amorphous In-Ga-Zn-O (In:Ga:Zn = 5:1:6), Zn atom (neighbours O at 1.93, 1.95 and 1.96 Å; H at 1.73 Å; nearest metal Zn at 3.00 Å; 1.73 Å from the defect) at an O vacancy holding one H (charge -1; as H on metal; the missing O was bonded to 2 In and 2 Zn; nearest metals Zn at 2.0 Å, In at 2.0 Å, Zn at 2.2 Å, In at 2.4 Å and Zn at 3.1 Å)
functional: r2SCAN meta-GGA
remark: such values missed their lab check; a learned potential made the glass; it may ionize in a larger cell; metals trap two of the electrons, and in HSE06 such forms are almost never as stable as charge +1
quadrupole coupling C_Q of ⁶⁷Zn: 20.0 MHz
field-gradient asymmetry η: 0.10

amorphous Ga-Zn-O with Ga:Zn = 1:5, Zn atom (bonded to 4 O at 1.87 to 2.09 Å), defect-free, melt-quenched sample 7
functional: HSE06 on r2SCAN geometries
remark: such values missed their lab check; a learned potential made the glass
quadrupole coupling C_Q of ⁶⁷Zn: -27.2 MHz

amorphous Ga-Zn-O with Ga:Zn = 1:2, Zn atom (bonded to 4 O; 3.88 Å from the defect) at an O vacancy holding two H (charge 0; as two H on metals; the missing O was bonded to 1 Ga and 3 Zn; nearest metals Ga at 1.7 Å, Zn at 2.2 Å, Zn at 2.4 Å, Zn at 2.5 Å and Zn at 3.3 Å)
functional: LAK on r2SCAN geometries
remark: such values missed their lab check; a learned potential made the glass; includes a lasting rearrangement of the glass; the sign means little, as η is near 1
quadrupole coupling C_Q of ⁶⁷Zn: -17.3 MHz

amorphous In-Ga-Zn-O (In:Ga:Zn = 3:1:1), Zn atom (bonded to 4 O; 3.75 Å from the defect) at interstitial H (charge -1; as H on metal; nearest metals In at 1.8 Å, In at 2.0 Å, Ga at 3.2 Å, Zn at 3.3 Å and Ga at 3.5 Å)
functional: HSE06 on r2SCAN geometries
remark: such values missed their lab check; a learned potential made the glass; usually not the lowest form at this charge
quadrupole coupling C_Q of ⁶⁷Zn: 29.6 MHz

amorphous In-Ga-Zn oxide (In:Ga:Zn = 1:3:2), Zn atom (bonded to 4 O; 3.36 Å from the defect) at interstitial H (charge -1; as H on metal; nearest metals Ga at 1.8 Å, In at 1.9 Å, Ga at 3.1 Å, Ga at 3.3 Å and Ga at 3.3 Å)
functional: HSE06 on r2SCAN geometries
remark: such values missed their lab check; a learned potential made the glass; usually not the lowest form at this charge; includes a lasting rearrangement of the glass
quadrupole coupling C_Q of ⁶⁷Zn: 33.1 MHz

amorphous In-Zn-O with In:Zn = 1:5, Zn atom (bonded to 4 O and 1 H; to 5 O without the defect; 2.19 Å from the defect) at interstitial H (charge -1; as H on metal; nearest metals Zn at 1.6 Å, In at 1.9 Å, Zn at 2.2 Å, Zn at 3.1 Å and In at 3.2 Å)
functional: HSE06 on r2SCAN geometries
remark: such values missed their lab check; a learned potential made the glass; usually not the lowest form at this charge; includes a lasting rearrangement of the glass
quadrupole coupling C_Q of ⁶⁷Zn: -20.6 MHz

amorphous In-Zn-O with In:Zn = 1:1, Zn atom (bonded to 4 O; 3.81 Å from the defect) at an O vacancy (charge +2; the missing O was bonded to 1 In and 3 Zn; nearest metals In at 1.9 Å, Zn at 2.2 Å, Zn at 2.6 Å, Zn at 3.0 Å and Zn at 3.3 Å)
functional: LAK on r2SCAN geometries
remark: such values missed their lab check; a learned potential made the glass; includes a lasting rearrangement of the glass
quadrupole coupling C_Q of ⁶⁷Zn: 38.0 MHz

amorphous In-Ga-Zn-O (In:Ga:Zn = 2:1:2), Zn atom (bonded to 3 O; to 4 O without the defect; 1.76 Å from the defect) at an O vacancy (charge 0; the missing O was bonded to 3 In and 1 Zn; nearest metals In at 1.7 Å, Zn at 1.8 Å, In at 2.1 Å, In at 2.6 Å and Zn at 3.5 Å)
functional: HSE06 on r2SCAN geometries
remark: such values missed their lab check; a learned potential made the glass; the sign means little, as η is near 1
quadrupole coupling C_Q of ⁶⁷Zn: -14.2 MHz

amorphous Ga-Zn oxide (Ga:Zn = 5:1), Zn atom (bonded to 4 O and 1 H; to 5 O without the defect; 2.11 Å from the defect) at an O vacancy holding one H (charge +1; as H on metal; the missing O was bonded to 2 Ga and 1 Zn; nearest metals Ga at 1.6 Å, Zn at 2.3 Å, Ga at 2.8 Å, Ga at 2.8 Å and Ga at 3.2 Å)
functional: HSE06 on r2SCAN geometries
remark: such values missed their lab check; a learned potential made the glass
quadrupole coupling C_Q of ⁶⁷Zn: -16.6 MHz

amorphous In-Zn-O with In:Zn = 1:3, Zn atom (bonded to 5 O; to 4 O without the defect; 2.54 Å from the defect) at an O vacancy holding two H (charge +2; as one H on metal and a hydroxyl; the missing O was bonded to 3 In and 1 Zn; nearest metals Zn at 1.7 Å, In at 2.0 Å, In at 2.6 Å, In at 3.0 Å and In at 3.6 Å)
functional: r2SCAN meta-GGA
remark: such values missed their lab check; a learned potential made the glass
quadrupole coupling C_Q of ⁶⁷Zn: -29.3 MHz
field-gradient asymmetry η: 0.56

amorphous In-Ga-Zn-O (In:Ga:Zn = 1:1:4), Zn atom (bonded to 4 O; 3.46 Å from the defect) at an O vacancy holding one H (charge +1; as H on metal; the missing O was bonded to 1 In and 2 Zn; nearest metals Zn at 1.7 Å, Zn at 1.7 Å, Zn at 2.8 Å, In at 3.0 Å and In at 3.3 Å)
functional: LAK on r2SCAN geometries
remark: such values missed their lab check; a learned potential made the glass; includes a lasting rearrangement of the glass; the sign means little, as η is near 1
quadrupole coupling C_Q of ⁶⁷Zn: -12.1 MHz

amorphous In-Zn-O with In:Zn = 2:1, Zn atom (bonded to 4 O; to 5 O without the defect; 3.68 Å from the defect) at an O vacancy (charge +2; the missing O was bonded to 3 In and 1 Zn; nearest metals Zn at 2.1 Å, In at 2.4 Å, In at 2.5 Å, In at 3.0 Å and Zn at 3.7 Å)
functional: HSE06 on r2SCAN geometries
remark: such values missed their lab check; a learned potential made the glass; includes a lasting rearrangement of the glass
quadrupole coupling C_Q of ⁶⁷Zn: -14.4 MHz

amorphous In-Zn-O with In:Zn = 1:2, Zn atom (bonded to 5 O; to 4 O without the defect; 2.34 Å from the defect) at interstitial H (charge +1; as a hydroxyl; nearest metals Zn at 2.3 Å, Zn at 2.5 Å, In at 2.7 Å, In at 2.7 Å and In at 2.7 Å)
functional: HSE06 on r2SCAN geometries
remark: such values missed their lab check; a learned potential made the glass
quadrupole coupling C_Q of ⁶⁷Zn: -24.3 MHz

amorphous In-Ga-Zn-O (In:Ga:Zn = 1:3:6), Zn atom (bonded to 4 O at 1.96 to 1.99 Å), defect-free, melt-quenched sample 6
functional: HSE06 on r2SCAN geometries
remark: such values missed their lab check; a learned potential made the glass
quadrupole coupling C_Q of ⁶⁷Zn: 23.3 MHz

amorphous In-Ga-Zn-O (In:Ga:Zn = 1:4:1), Zn atom (bonded to 4 O; 3.75 Å from the defect) at an O vacancy (charge 0; the missing O was bonded to 1 In, 1 Ga and 1 Zn; nearest metals Ga at 1.5 Å, In at 1.8 Å, Zn at 2.5 Å, Ga at 3.3 Å and Ga at 3.5 Å)
functional: LAK on r2SCAN geometries
remark: such values missed their lab check; a learned potential made the glass
quadrupole coupling C_Q of ⁶⁷Zn: -17.7 MHz

amorphous Ga-Zn-O with Ga:Zn = 1:1, Zn atom (bonded to 5 O; to 4 O without the defect; 3.54 Å from the defect) at interstitial H (charge -1; as H on metal; nearest metals Ga at 1.6 Å, Zn at 2.1 Å, Ga at 2.9 Å, Zn at 3.0 Å and Zn at 3.3 Å)
functional: r2SCAN meta-GGA
remark: such values missed their lab check; a learned potential made the glass; usually not the lowest form at this charge
quadrupole coupling C_Q of ⁶⁷Zn: 14.9 MHz
field-gradient asymmetry η: 0.61